Calculated properties

formula & case & method & remark & Bader charge of the Zr atom [e] & total Bader charge of the ligands [e] & distance the Zr atom is displaced outwards [Å] & shortest bond distance from the Zr atom to the surface [Å] & number of surface bonds retained by the Zr atom \\
\hline
surface-fluorinated monoclinic ZrO2(-111) (F coverage: 18.0 atoms/nm²) & top Zr atom (originally bonded to 6 F; already out on the surface, 6.4 Å from its lattice site) carrying 1 DME (DME = 1,2-dimethoxyethane), restructured surface, 1.33 nm² supercell & r²SCAN+rVV10 & includes a rearrangement of the surface; the surface has many rebuilt forms, and lower ones may exist; the surface is metastable, as it has a lower form & 2.83 & 0.21 & -0.60 & 2.05 & 4 \\